Computed values

Formula  Space group  Method  Result  expt.
CaSnGeO5  C2/c  hybrid DFT (HSE06)  lattice contribution to the thermal conductivity at 300 K, maximum over all directions (Boltzmann transport, HSE06) 2.56 W m-1 K-1  -
Mg7Al22O40  Cm  DFT (r2SCAN)  formation energy from the elements -3.23 eV per atom  -
Zr4N(221) slab  Cmce  DFT (r2SCAN)  surface energy per unit area 1.88 J m⁻²  -
MgAl2Te4  I-4  hybrid DFT (HSE06)  formation energy from the elements -0.73 eV per atom  -
K2GeAs2  Ibam  r2SCAN+rVV10  D_calc 3.31 g cm⁻³; ΔE vs. competing phases -25 meV per atom; cohesive energy (E_coh) 2.92 eV per atom  -
manganese(II) bromide  P-3m1  r2SCAN+U+rVV10  formation energy from the elements -1.26 eV per atom  formation enthalpy -92.6 kcal/mol
YWN2  P-1  DFT (r2SCAN)  bulk elastic modulus 240 GPa  -
Hf3Os(110) slab  I-42m  DFT (r2SCAN)  surface energy per unit area 1.87 J m⁻²  -
Li7Cu5Mn12O32  P1  r2SCAN+U  net magnetic moment μ 0.57 Bohr magnetons per atom  -
ScMg2Al  Pmmm  DFT (r2SCAN)  formation energy from the elements -0.20 eV per atom  -
In2GeS  Cmcm  hybrid DFT (HSE06)  calculated electronic band gap 0.00 eV  -
murdochite-type Ni6MnO8  Fm-3m  r2SCAN+U  r2SCAN+U BTE phonon MFP at 50% thermal conductivity accumulation at 300 K 121.8 nm; four-phonon contribution to the total scattering rate of heat-carrying phonons at 300 K (BTE, r2SCAN+U) 4.6 %; relative increase in r²SCAN+U κph at T = 300 K with isotope scattering switched off 1.8 %  -